| compound | case | method | remark | result |
|---|---|---|---|---|
| monoclinic hafnium dioxide | interstitial Ir (Irᵢ), spin-polarized, total moment 1 μB at charge state +2 and 0 μB at charge state +1 | DD-r2SCAN | the host also self-traps holes; from an extrapolated curve; such barriers missed their lab check, and real ones can be far lower | classical hole capture barrier at charge +1 from the configuration coordinate diagram 1.08 eV |
| non-crystalline In–Ga–Zn oxide with [In]:[Ga]:[Zn] = 2:1:1 | O atom (of a hydroxyl; neighbours Ga at 1.94 Å (which has 4 O), Zn at 2.19 Å (5 O), Zn at 2.31 Å (4 O); H at 0.973 Å; 0.97 Å from the defect) at interstitial H (charge +1; as a hydroxyl; nearest metals Zn at 2.4 Å, Ga at 2.5 Å, In at 2.7 Å, Zn at 2.8 Å and Ga at 3.1 Å) | HSE06 on r2SCAN geometries | such values missed their lab check; a learned potential made the glass | electric quadrupole coupling constant C_Q of the O-17 nucleus -5.96 MHz; quadrupolar asymmetry parameter ηQ 0.76 |
| underdense amorphous InGaZnO₄ of density 5.24 g/cm³ | Zn atom (bonded to 4 O at 1.93 to 2.01 Å), no defects, quench #5 | r2SCAN with semicore states | such values missed their lab check; a learned potential made the glass; the sign means little, as η is near 1 | ⁶⁷Zn quadrupolar coupling constant C_Q 11.1 MHz |
| oxygen vacancy with incorporated fluorine near the interface between amorphous Al₂O₃ and the amorphous In₃GaZn₂O₈ beneath it | 2.2 Å into the a-Al₂O₃ from interface 1 | DFT-HSE06 | one site in one model; not checked against measurements | Eb(F) at constant q = +1 (vs. free F atom, Eb > 0 means bound) 6.61 eV |